{"compound": "ordered In0.5Al0.5Se", "system": "two-dimensional crystal", "method": "PET-OMat-S (machine-learned potential)", "max. Γ phonon freq. (computed cell) [cm⁻¹]": 379.6}
{"compound": "monoclinic HfO2", "space_group": "P21/c", "system": "Cu substituting for Hf, 12.5% Cu", "method": "DFT (PBEsol)", "a [Å]": 5.089, "lattice parameter b [Å]": 5.122, "c-axis lattice parameter [Å]": 5.276, "average distance from the impurity site to the 7 nearest atoms [Å]": 2.133, "atomic volume change ΔΩ/Ω0 [%]": -0.926}
{"compound": "V3BiSb", "space_group": "R-3m", "method": "SCAN", "remark": "doubtful: it includes the strain energy of another functional's geometry", "formation energy [eV/atom]": -0.04}
{"compound": "(110) Heusler MnFe2Si surface", "system": "7.8 Å film", "method": "DFT (LDA)", "remark": "doubtful", "magnetic moment per atom [μB/atom]": 0.52}
{"compound": "(010) SnIn surface", "space_group": "C2/m", "system": "10.1 Å film", "method": "DFT (PBEsol)", "surface energy σ [J/m²]": 0.49}
{"compound": "(001) LiAlO2 surface", "space_group": "P4_12_12", "system": "7.8 Å film", "method": "HSE06@PBE", "valence band maximum below the vacuum level [eV]": 7.64}
{"compound": "Li6Hf2O7", "space_group": "C2/c", "method": "DFT (PBE)", "formation energy [eV/atom]": -2.67}
{"compound": "zincblende Sn0.5Si0.5", "method": "WC", "θD from elastic constants [K]": 316.4}
{"compound": "(11-20) CoNiSi4 surface", "space_group": "R-3m", "system": "5.7 Å film", "method": "DFT (LDA)", "remark": "doubtful: it includes the strain energy of another functional's geometry", "surface energy σ [J/m²]": 1.95}
{"compound": "TaNbO5", "space_group": "Pmn21", "system": "(100) surface, 7.7 Å film", "method": "DFT (PBE)", "remark": "doubtful: it includes the strain energy of another functional's geometry", "surface energy σ [J/m²]": 0.58}
{"compound": "TaTi3Si4", "space_group": "Pmmm", "system": "arsenic substitutional on silicon (AsSi) (site 2 of 2), 25% As", "method": "DFT (LDA)", "D(E) averaged from about 0.4 eV below to about 0.4 eV above EF [states/eV per atom]": 0.561}
{"compound": "ordered In0.5Ga0.5Se0.5Te0.5", "space_group": "P3m1", "system": "two-dimensional crystal, 2 layers", "method": "HSE06@PBE", "calculated electronic band gap [eV]": 1.11}
{"compound": "(11-20) rhombohedral Al4C3 surface", "space_group": "R-3m", "system": "8.4 Å film", "method": "DFT (PBE)", "surface energy σ [J/m²]": 1.82}
{"compound": "ZrPtSi", "space_group": "Pnma", "method": "SCAN", "remark": "doubtful: it includes the strain energy of another functional's geometry", "formation energy [eV/atom]": -1.35}
{"compound": "ordered In0.75Ga0.25P0.25As0.75", "space_group": "Pmm2", "method": "DFT (PBEsol)", "a [Å]": 4.188, "lattice parameter b [Å]": 8.399, "c-axis lattice parameter [Å]": 5.936, "ρ [g cm⁻³]": 5.328, "average nearest-neighbor distance [Å]": 2.505, "mean interatomic distance between arsenic and its 4 nearest neighbouring atoms [Å]": 2.578}
{"compound": "(001) HfTi2V2N5 surface", "space_group": "Immm", "system": "15.0 Å film", "method": "DFT (PBE)", "remark": "doubtful: it includes the strain energy of another functional's geometry", "surface energy σ [J/m²]": 2.56}